Calculated properties

- 4Ha-TaSe₂: DFT-LDA density of states within about 0.4 eV of the Fermi level 0.661 states/eV per atom
- TaTiC [R3m, no. 160], neutral Ti-on-Ta antisite defect (site 1 of 2), 24-atom host supercell: DFT-LDA density of states within about 0.4 eV of the Fermi level 0.667 states/eV per atom
- Ga₇CuBa₂ [C222, no. 21], Sn-on-Ga substitution (site 1 of 5), substitution level 1/21: GGA-PBEsol density of states within about 0.4 eV of the Fermi level 0.339 states/eV per atom
- In₂CaGe₂ [P3̄m1, no. 164], La-on-Ca substitution, substitution level 1/6: AM05 density of states within about 0.4 eV of the Fermi level 0.236 states/eV per atom
- TiAgCuAl [P4mm], (110) surface, 4.0 Å film: r²SCAN density of states within about 0.2 eV of the Fermi level 1.011 states/eV per atom
- NaCl-type CdS, Sn-on-S substitution, substitution level 1/16: LDA (VWN) (remark: doubtful: the moment doesn't fit the electron count, so bands are partly filled on this k-mesh) net spin moment of the cell 1.102 μB, largest spin moment on one atom 0.166 μB
- PdNi₃PtZr [R3m, no. 160]: r²SCAN density 11.60 g/cm³, mean distance to the nearest neighbour 2.543 Å, lattice constant a 4.816 Å, lattice constant c 12.16 Å, mean distance from Ni to its 6 nearest neighbours 2.424 Å, mean distance from Pd to its 6 nearest neighbours 2.458 Å
- MoV₅Si₂ [P4̄m2, no. 115], Fe-on-vanadium substitution (site 1 of 2), substitution level 1/20: HSE substitution energy 1.22 eV
- CuKFCl₂ [I4/mcm, no. 140], (100) surface plane, 3.5-Å-thick slab: r²SCAN surface energy 0.24 J/m2
- T′-CuLa₂O₄ [I4/mmm, no. 139]: HSE density of states within about 0.4 eV of the Fermi level 0.092 states/eV per atom
- InGeO₃ [P3̄1m, no. 162], Sb-on-Ge substitution, substitution level 1/6: r²SCAN (remark: doubtful: two programs disagree under PBEsol) substitution energy 2.28 eV
- Fe₄NbZr₃P₄ [Pm, no. 6]: GGA-PBEsol bulk modulus 230 GPa